Q: What does Boltzmann equation in r²SCAN give for ternary skutterudite Rh$_2$Ge$_3$Se$_3$ in No. 148?
A: The share of the lattice thermal conductivity that is tunnelling between modes at 300 K by the Boltzmann equation in r2SCAN is 3.00 %, the ratio of the best direction's lattice thermal conductivity to the worst's at 300 K by the Boltzmann equation in r2SCAN is 1.01, the lattice thermal conductivity in its worst direction at 300 K by the Boltzmann equation in r2SCAN is 9.51 W/(m K), the mean width of the phonons, as a share of their frequency, at 300 K by the Boltzmann equation in r2SCAN is 0.30 % and the mean lattice thermal conductivity at 300 K by the Boltzmann equation in r2SCAN is 9.54 W/(m K).

Task: estimate the r²SCAN+rVV10 result for RbSr$_2$BiO$_5$ in No. 71.
Answer: shear modulus 46 GPa and Young's modulus 118 GPa